DFT results

Q: What does DFT (r2SCAN) give for an In atom (bonded to 5 O; to 6 O without the defect; 2.43 Å from the defect) at an O vacancy holding two H (charge 0; as two H on metals; the missing O was bonded to 3 In and 1 Ga; nearest metals Ga at 1.9 Å, In at 2.3 Å, In at 2.4 Å, In at 2.8 Å and In at 3.6 Å) in a-InGaZnO4 (low density, 5.53 g/cc) (remark: not checked against measurements; a learned potential made the glass; includes a lasting rearrangement of the glass; with the core hole its sign may differ)?
A: The In 1s binding energy shift without final-state effects, relative to the In average in the defect-free film is 0.08 eV and the initial-state In 1s core-level binding energy shift relative to the same atom in the defect-free structure is 0.11 eV.

Task: estimate the rev-vdW-DF2 with HSE06 band edges result for gadolinium at the silicon position (Gd_Si) in α-quartz SiO2 (chemical potentials referenced to the elemental phases) (remark: not converged with the cell's size; the guest's 4f shell is frozen; not checked against measurements).
Answer: formation energy ΔE_f with the Fermi level at the center of the bandgap 1.02 eV and thermodynamically stable charge state at E_F = E_VBM + E_g/2 -1 e

Task: estimate the r²SCAN+rVV10 result for the reaction MoOF5* + H2 → MoHOF4* + HF on a-HfO2 (6.7 OH nm⁻²) with coadsorbed MoF5* + F* from MoF6 (one surface O abstracted by Mo in the relaxed structure) (1.19 nm² supercell) (remark: not checked against measurements; a higher saddle may lie on the way; an unconfirmed saddle; one patch of a glass that a learned potential made; the precursor's own reaction is doubtful).
Answer: surface reaction barrier starting from the adsorbed state 1.37 eV and TS energy relative to separated reactants 1.29 eV